Si-Si bond oxidation step in aqueous H2SO5 for SiH2-Si on a (100)-like edge of a ten-atom cage cluster cut from bulk Si and terminated with H, 3 additional explicit water molecules, 1 M preassociated etchant, single-step oxidation by ωB97M-V/C-PCM//B3LYP-D4 (remark: this method missed its lab check; another saddle is lower in this method) -> free energy of activation ΔG_act (25 °C, max. rise from reactants or any prior minimum) 164.6 kJ/mol, log10 of the pseudo-first-order Eyring rate constant per bond in s⁻¹ at 25 °C and 1 mol/L preassociated etchant -16.0
HF-induced splitting of InF2(H2O)-OIn(OH)2(H2O) (In2O3 model cluster) at its In–O bond with H3O⁺ as co-reactant under aqueous conditions, microsolvated by 3 additional waters, etchant at 1 mol L⁻¹ with its components already associated, alternative to the lowest-energy path found, new group first adds to the metal by PBE0-D3(BJ)/SMD//B3LYP-D4 (remark: this method missed its lab check; the metal has fewer neighbors than in many solids, so may react far more easily than its film; the metal may hold too few waters; ωB97M-V's barriers on metals are below measured ones; forms with a further bridge, which can be much lower, were left out) -> free energy of activation ΔG_act (25 °C, max. rise from reactants or any prior minimum) 46.4 kJ/mol
the aqueous cleavage of the Ge-O bond of Ge(SiH3)3-OH (a cluster model of SiGe) by H3PO4, 3 further explicit waters, etchant at 1 mol/L, an alternative to the lowest path found, associative path by r2SCAN-D4/SMD//B3LYP-D4 (remark: this method missed its lab check; rough, as a constrained structure stands in for a saddle) -> free energy of activation ΔG_act (25 °C, max. rise from reactants or any prior minimum) 46.6 kJ/mol
wet-etch step cleaving the Ge-H bond of Ge(SiH3)3-H (SiGe cluster model) with F⁻ and NH4⁺ in water, 3 more waters included explicitly, 1 mol dm⁻³ etchant with its components already associated, proceeds directly with no adduct by r2SCAN-D4/SMD//B3LYP-D4 (remark: this method missed its lab check; ωB97M-V's barriers for Ge and SiGe are far above those from measured etch rates) -> free energy of activation ΔG_act (25 °C, max. rise from reactants or any prior minimum) 138.4 kJ/mol, log10 of the pseudo-first-order Eyring rate constant per bond in s⁻¹ at 25 °C and 1 mol/L preassociated etchant -11.5